Calculations on the (110) facet of scandium nitride (ScN) (space group Fm-3m) (bulk cleaved between layers separated by 1.59 Å, 15.9 Å slab with Sc and N in each outermost layer, after relaxation in the 1×1 cell, N lying 1.38 Å inward of the outermost atom) with r²SCAN yield an outward displacement from the bulk site of 0.11 Å, a lateral displacement from the bulk site of 0.00 Å, a Bader charge of -1.84 e and a shortest N-Sc distance of 2.1 Å.

Calculations on the reaction NiCp2* → Ni(Cp)* + (Cp)* on Ni/Si-terminated NiSi(111) precovered with 2.6 H per nm² (1.54 nm² cell) with harmonic transition-state theory on r²SCAN+rVV10//rev-vdW-DF2 (remark: the same calculation in rev-vdW-DF2 missed its lab check on clean surfaces' barriers; any barrier to entering the layer is left out; DFT didn't follow the whole path; may be too fast, as any rise to the separated fragments isn't counted) yield a log10 of the reaction probability per collision from the gas (300 °C, if the layer doesn't block it) of -6.0.

With r²SCAN, we obtain for a single interstitial Ni atom in a-Nb2O5 (charge state +2, averaged over the lowest-energy site in each cell) (remark: a learned potential made the glass) a Bader charge of Ni of 1.33 e and a net spin moment of 2 μB.

Calculations on the reaction Ca-O + H2 → Ca-H + H-O of one molecule with one Ca-O bond in CaMgSi2O6 glass (typical Ca–O bond of 2.33 Å, with 8 O around the attacked Ca and 1 Si, 1 Mg and 2 Ca on the leaving O, at angles of 84°, 91° and 140° to the bond) with transition-state theory on r²SCAN+rVV10 (remark: not checked against measurements; a learned potential made the glass; other bonds change too; the search is unsure in glasses with a metal; rough, as the saddle's unstable mode wasn't resolved; no tunnelling or back reaction) yield a log10 of the rate per bond in s⁻¹ (in equilibrium with the gas at 1 bar, 400 °C) of -9.8 and a log10 of the rate per bond in s⁻¹ (in equilibrium with the gas at 1 bar, 900 °C) of -3.0.

Calculations on the etch reaction PdCl2(s) + Hhfac(g) → PdCl(hfac)(g) + HCl(g) of bulk PdCl2 (space group Pnnm) with rev-vdW-DF2//r²SCAN+rVV10 (remark: only r2SCAN+rVV10 has a lab check's verdict) yield an overall reaction energy per atom removed of 2.26 eV.

With DD-RSH-CAM, we obtain for a Pt_Y center in trigonal FOY (remark: spin-orbit coupling matters here, and is left out; less sure for a partly filled d or f shell; a charge may not be stable; the host's gap may be too wide) a transition level above valence band (-2/-3) of 5.93 eV and a transition level below conduction band (-2/-3) of 2.60 eV.

Calculations on a Zn atom (bonded to 3 O; to 4 O without the defect; 1.64 Å from the defect) at an O vacancy (charge 0; the missing O was bonded to 1 In and 2 Zn; nearest metals Zn at 1.6 Å, Zn at 1.6 Å, In at 1.9 Å, Zn at 3.3 Å and Zn at 3.4 Å) in amorphous In-Zn-O with In:Zn = 1:2 with r²SCAN (remark: not checked against measurements; a learned potential made the glass; with the core hole its sign may differ) yield an initial-state Zn 1s binding-energy shift (relative to its element's mean in the defect-free film) of 1.02 eV and an initial-state Zn 1s binding-energy shift (relative to the same atom without the defect) of 1.09 eV.

Calculations on a Re_Ta center in LiNbO3-type LiO3Ta with r²SCAN with HSE06 band edges (remark: spin-orbit coupling matters here, and is left out; less sure for a partly filled d or f shell; a charge may not be stable; the host's gap is unsure) yield a transition level above valence band (+1/0) of 3.15 eV, a transition level below conduction band (+1/0) of 2.28 eV, a transition level above valence band (0/-1) of 3.38 eV and a transition level below conduction band (0/-1) of 2.06 eV.

Calculations on an ordered monolayer of the sulfonic acid C4H10O3S (R-SO3H → RSO3* + H*, R = butyl, H* on a surface anion) on adsorbate-free RuO2(110) (packing density 5.1 molecules/nm², 2 per supercell) with rev-vdW-DF2 (remark: r2SCAN+rVV10's magnetism here may be an artefact; not every molecule is bonded to the surface; without spin, though the layer may be magnetic) yield a number of gauche bonds in the tails of 0 per cell, a mean number of bonds to the surface of 1 per molecule and a mean bond length from the molecule's O to the surface's Ru of 2.08 Å.

Calculations on a Tc_Zr center in m-O2Zr (charge -3, spin 1, about C1 symmetry, nucleus: O with 3 Zr at 2.06 to 2.16 Å, 2.96 Å from the atom with the most spin) with r²SCAN on HSE06 geometries (remark: this charge is never the stable one; the ground state is unsure) yield a quadrupole coupling eQVzz/h of ¹⁷O of -0.58 MHz and a net spin on the atom (in its Voronoi cell) of 0.038 electrons.

With r²SCAN+rVV10, we obtain for BCl3 adsorbed on fluorinated MgO(111), with 13.1 bridging F per nm² (coverage 1.09 per nm², intact) a net Bader charge on the adsorbate of 0.02 e and a vacuum level shift on adsorption of 0.00 eV.

Calculations on Hf (space group P63/mmc) (in shear on (0001) along [2-1-10], other stresses relaxed) with PBEsol (remark: the same calculation in r2SCAN missed its lab check) yield an ideal shear strength (first peak of the true stress) of 5.60 GPa.

Calculations on the etch step (*Si)3CH + HF(g) + HF(g) → (*Si)3CF + HF(g) + H2(g) (HF replacing H, with a second HF as the proton's relay) on H-terminated 4H-SiC(000-1) (one H per surface C atom) (supercell cross-section 0.98 nm²) with r²SCAN+rVV10 (remark: on the hexagonally stacked one of this polytype's two terraces) yield a change in the cell's outward dipole (after the step, with any gaseous product gone, from the surface before the step) of -0.23 e Å.

Calculations on the vanadium interstitial in zincblende Si0.5Ge0.5 (an ordered alloy, charge 0, spin 1/2, about C3v symmetry, nucleus: Ge with 4 Si at 2.40 to 2.48 Å and 1 V at 2.78 Å, 2.78 Å from the atom with the most spin, mean of 3 alike) with HSE06 (remark: the ground state is unsure) yield a net spin on the atom (in its Voronoi cell) of 0.025 electrons, a net s spin on the atom (in its PAW sphere) of 0.001 electrons, a net p spin on the atom (in its PAW sphere) of 0.020 electrons and a net d spin on the atom (in its PAW sphere) of -0.003 electrons.

With ωB97X-D3(BJ), we obtain for the formation of RhH(O)(CO)3 and N2 from RhH(CO)3 and N2O by gas-phase O-atom transfer (remark: a species has a lower, rearranged form) a reaction entropy at 298 K and 1 bar of 2.7 J/(mol K) and a zero-point contribution to the reaction enthalpy of -6.3 kJ/mol.

With r²SCAN, we obtain for an O atom (bonded to 1 Ga and 2 Zn; 2.42 Å from the defect) at an O vacancy (charge +2; the missing O was bonded to 2 Ga and 1 Zn; nearest metals Zn at 1.8 Å, Ga at 2.0 Å, Ga at 2.4 Å, Ga at 3.0 Å and Zn at 3.2 Å) in amorphous Ga-Zn-O with Ga:Zn = 1:1 (remark: such values missed their lab check; a learned potential made the glass) a quadrupole coupling C_Q of ¹⁷O of 5.07 MHz and a field-gradient asymmetry η of 0.75.

With r²SCAN+rVV10, we obtain for the etch step F2(g) → F (on a further Si and a further Si) + F (on the site's own Si), with the surface's Si-Si parted (the first reaction of F2 near the Si-Si dimer bond of (*Si)2(*SiH)SiH; biaxially strained by +2%) on hydrogen-passivated Si(100)-2×1 surface with one hydrogen atom on each dimer atom (supercell cross-section 1.23 nm²) (remark: this method missed its lab check on barriers; another bond may react more easily; no saddle was found) an activation barrier (from the start of the path) of 0.00 eV.

Calculations on a Zr_Si center in iridium silicide (IrSi) (space group Pnma) (chemical potentials bounded by the elemental phases or spontaneous vacancy formation, competing compounds not considered) with PBEsol on r²SCAN geometries (remark: not checked against measurements) yield a solution energy (Ir-rich, Zr from bulk Zr) of -0.38 eV and a solution energy (Si-rich, Zr from bulk Zr) of 1.08 eV.

Calculations on 4H-SiC (P63mc) at a substitutional Mn doping level of 7.6×10²⁰/cm³ (1.56% of Si lattice sites) (ordered neutral k-site dopants, 4 C neighbors, undoped-host lattice (r2SCAN), site sym. 3m, w/o SOC) with TASK on r²SCAN geometries (remark: not checked against measurements; another form is close in energy, and other methods may prefer it) yield a mean energy of the second-lowest minority-spin Mn d level in the conduction band (above the valence band edge) of 3.99 eV, a bottom of the second-lowest minority-spin Mn d level in the conduction band (above the valence band edge) of 3.78 eV, a top of the second-lowest minority-spin Mn d level in the conduction band (above the valence band edge) of 4.28 eV, a filling of the second-lowest minority-spin Mn d level in the conduction band of 0.0 % and a share on Mn of the second-lowest minority-spin Mn d level in the conduction band of 41 %.

Calculations on an O atom (bonded to 1 In, 1 Ga and 2 Zn; 3.51 Å from the defect) at an O vacancy (charge 0; the missing O was bonded to 1 Ga and 3 Zn; nearest metals Ga at 1.4 Å, Zn at 1.7 Å, Zn at 1.8 Å, Zn at 2.5 Å and Zn at 3.5 Å) in amorphous indium gallium zinc oxide with an atomic ratio of In:Ga:Zn = 1:3:6 with LAK on r²SCAN geometries (remark: such values missed their lab check; a learned potential made the glass) yield a quadrupole coupling C_Q of ¹⁷O of 3.36 MHz.

Calculations on the metal atom (of those within 4 Å) whose 1s level changes most at an O vacancy (charge +2) in amorphous In-Zn-O with In:Zn = 5:1 with HSE06 on r²SCAN geometries (remark: such values missed their lab check; a learned potential made the glass; some sites include a lasting rearrangement of the glass) yield a size of the quadrupole coupling C_Q of ⁶⁷Zn (mean over 6 sites where that is Zn) of 37.6 MHz, a size of the quadrupole coupling C_Q of ⁶⁷Zn (lowest of 6 sites where that is Zn) of 25.4 MHz, a size of the quadrupole coupling C_Q of ⁶⁷Zn (highest of 6 sites where that is Zn) of 55.4 MHz and a scatter (1σ) of the size of the quadrupole coupling C_Q of ⁶⁷Zn (over 6 sites where that is Zn) of 10.0 MHz.

With r²SCAN+rVV10, we obtain for Al0.75Sc0.25N in the NaCl (B1) structure containing 2.08% zinc and 2.08% zirconium on the metal sites (relaxed lattice parameters and positions (zero stress), one Al34Sc12ZrZnN48 SQS, no configurational averaging) (remark: not checked against measurements) a lattice constant a of 4.192 Å.

Calculations on Si-Ge bond breaking by H2O in the water-solvated Si(OH)3-Ge(GeH3)3 cluster model of SiGe (associative reaction in pure water with 3 more waters included explicitly) with r²SCAN-D4/SMD//B3LYP-D4 (remark: this method missed its lab check; ωB97M-V's barriers for Ge and SiGe are far above those from measured etch rates) yield a Gibbs energy barrier at 25 °C (largest rise from the reactants or any minimum reached first) of 57.1 kJ/mol and a log10 of the Eyring rate per bond in s⁻¹ (25 °C, in pure water) of 2.8.

With PBE0-D3(BJ) on r²SCAN+rVV10 geometries, we obtain for one Kr atom in OSG network (SiCOH) of composition Si22C22O33H66 with as many CH3 groups as silicon atoms (lowest-energy solute site in one amorphous cell, centred 2.09 Å from the nearest atom of the solute-free host, minimum solute–host separation r(Kr–H) = 2.81 Å) (remark: not checked against measurements; the glass is a bond-switching model) a solution energy (from the free gas, negative if bound) of -0.14 eV.